First-principles data

Q: What does r2SCAN give for rhombohedral LiNbWO6 (R3, #146)?
A: The energy of formation is -2.57 eV per atom.

Task: estimate the r2SCAN+rVV10 result for hexagonal Cs2MgGeBr6 (P63mc, #186).
Answer: energy of formation -1.55 eV per atom

Task: estimate the HSE06 result for monoclinic Ba2ThMn2As4 (C2/m, #12).
Answer: theoretical band gap 0.84 eV

Task: estimate the HSE06 result for orthorhombic SrZrO3 (Pnma, #62).
Answer: theoretical least direct gap 5.35 eV

Q: What does r2SCAN+rVV10 give for ZrIr3B4 (P63/m)?
A: The spin polarisation of the current, negative for the minority spin is 0.0 %, the root-mean-square Fermi velocity is 3.41 10⁵ m/s, the lowest plasma frequency of any direction is 2.45 eV, the resistivity times mean free path is 18.9 10⁻¹⁶ Ω m², the resistivity times mean free path, along the best axis is 11.8 10⁻¹⁶ Ω m² and the resistivity times mean free path, along the worst axis is 27.1 10⁻¹⁶ Ω m².

Q: What does PBEsol give for tetragonal ScCoCuAl5 (I4mm, #107)?
A: The density is 4.31 g/cm³ and the states at Fermi level is 0.42 per eV per atom.

Task: estimate the r2SCAN result for tetragonal BaCu2S2 (I4/mmm, #139).
Answer: density 5.71 g/cm³ and cohesive energy 4.26 eV/atom

Task: estimate the optB86b-vdW result for monoclinic AuSnP (Cc, #9).
Answer: energy of formation -0.14 eV per atom

Task: estimate the r2SCAN result for CeTcPN (P4/nmm).
Answer: theoretical band gap 0.00 eV

Task: estimate the r2SCAN result for ZrAsS (P4/nmm).
Answer: net moment 0.00 μB per atom

Q: What does r2SCAN give for orthorhombic ErMoC2 (Pnma, #62)?
A: The logarithmic mean energy of the phonons that couple in r2SCAN is 34.1 meV, the London penetration depth without defects in r2SCAN is 73 nm, the coherence length without defects in r2SCAN is 125 nm, the spread of the superconducting gap over the Fermi surface in r2SCAN is 30 %, the product of λ and the phonons' mean square energy in r2SCAN is 1159 meV² and the depairing current density without defects is 15 MA/cm².

Task: estimate the r2SCAN+rVV10 result for trigonal Ba4Cd21Te5 (P321, #150) (wavelength: 633, thickness: 10).
Answer: least plasma energy over polarisations 0.08 eV and ratio of the second-greatest to the greatest of the three principal plasma energies 1

Task: estimate the HSE06+D3 result for rhombohedral HgI (R-3m, #166).
Answer: energy of formation -0.19 eV per atom
As measured, Hg2I2 (I4/mmm) has a formation enthalpy of -120.9 kJ/mol (298 K).

Task: estimate the PBEsol result for tetragonal Rh2H3 (P-4m2, #115).
Answer: net moment 0.00 μB per atom

Q: What does r2SCAN give for CaPd2Be2 (I4/mmm)?
A: The net moment is 0.00 μB per atom.

Task: estimate the r2SCAN+rVV10 result for phenakite-type LiAlGeO4.
Answer: lowest optical vibration at Γ 89 cm⁻¹ and highest vibration at Γ, with the longitudinal shift 958 cm⁻¹